With Boltzmann equation in r²SCAN, we obtain for MgGeP2O8 [C2/m] (temperature: 300) a lattice thermal conductivity (κ_xx + κ_yy + κ_zz)/3 at 300 K (r2SCAN, BTE) of 10.22 W m-1 K-1. Calculations on Sr4As2O [I4/mmm] with r²SCAN+rVV10 yield a volume of 27.1 Å³/atom.